First-principles data

When ordered Ga0.5Al1.5O3 (space group R3) (sheared by +4.5% between the [1-100] and [11-20] axes) is calculated with HSE06 (remark: doubtful: it includes the strain energy of another functional's geometry), the ΔE vs. the undeformed cell is 7.879 meV per atom.
We ran GW (G₀W₀@PBEsol) on cubic tungsten trioxide ([111] axis strained by +2.4%, remaining dimensions unchanged) and found that its computed minimum vertical band gap is 2.114 eV. Experiment gives unstrained WO3 (P21/c) a smallest direct gap of 3.5 eV (direct optical gap, photoelectrochemical).
When lithium zinc antimonide (space group P4/nmm) (under biaxial strain of +1.5% in the (100) plane, other dimensions fixed) is calculated with MACE-MPA-0 (machine-learned potential), the ΔE vs. the undeformed cell is 1.689 meV per atom and the average in-plane stress (σxx + σyy)/2 (tensile > 0) is 0.839 GPa.
When In5Al2PAs6 (space group Imm2) ((001) in-plane biaxial strain of -1%) is calculated with PBEsol, the ΔE vs. the undeformed cell is 1.425 meV per atom and the average in-plane stress (σxx + σyy)/2 (tensile > 0) is -0.865 GPa.
When MnZn5Te6 (space group P3m1) is calculated with PBEsol (remark: doubtful: it includes the strain energy of another functional's geometry), the formation energy is -0.29 eV/atom.
We ran Stillinger-Weber (force field) on a sheet of WSeTe (+1.2% biaxial strain in its plane) and found that its ΔE vs. the undeformed cell is 3.859 meV per atom and its average in-plane stress σ2D (+ tensile, − compressive) is 1.473 N/m.
We ran LDA on Ti3In2Ga3 (space group P-6m2) (with the lattice vectors of Sc3In2Ga3) and found that its DOS within ~0.2 eV of EF is 0.837 states/eV per atom.
We ran PBE on a two-dimensional crystal of MoSeTe (biaxially strained in plane by +1%) (remark: doubtful) and found that its electron affinity χ is 4.36 eV.
We ran PBE+D3(BJ) on CuIn (space group Pm-3m) and found that its DOS within ~0.2 eV of EF is 0.392 states/eV per atom and its energy relative to the P3m1 phase is -86.36 meV per atom.
We ran PBEsol on Cs2Pt3S2Se2 (space group Fmm2) (uniaxially strained by -1.5% along [100]) (remark: doubtful) and found that its effective mass of electrons is 0.99 m₀.
We ran BLYP+D3(BJ) on ordered K0.5Na0.5H (space group P4/mmm) (sheared by +3% between the [110] and [001] axes) and found that its ΔE vs. the undeformed cell is 0.703 meV per atom and its shear stress σs is 0.441 GPa.
When HfZr3Ti2N6 (space group P-3m1) (+3% uniaxial strain along [11-20]) is calculated with PBEsol, the DOS within ~0.4 eV of EF is 0.348 states/eV per atom, the ΔE vs. the undeformed cell is 11.18 meV per atom and the uniaxial tensile stress (negative in compression) is 10.85 GPa.
When Zr2SnSiO8 (space group I-4m2) ((001) in-plane biaxial strain of +1%) is calculated with CHGNet 0.3.0+D3(BJ) (machine-learned potential), the ΔE vs. the undeformed cell is 2.202 meV per atom and the average in-plane stress (σxx + σyy)/2 (tensile > 0) is 2.741 GPa.
When SnZnS2 (space group P-6m2) is calculated with rev-vdW-DF2, the mass per unit volume is 3.769 g/cc, the mean nearest-neighbour distance is 2.439 Å, the cell parameter a is 3.835 Å, the c lattice constant is 17.17 Å and the avg. NN distance at the Zn site (3 neighbors) is 2.240 Å.
We ran GLLB-SC on ordered Sn0.2Si0.8C (space group P3m1) and found that its effective mass of electrons is 0.35 m₀.
We ran PBE on Y4Fe3B6 (space group R-3m) and found that its maximum site-projected spin moment is 2.940 Bohr magnetons.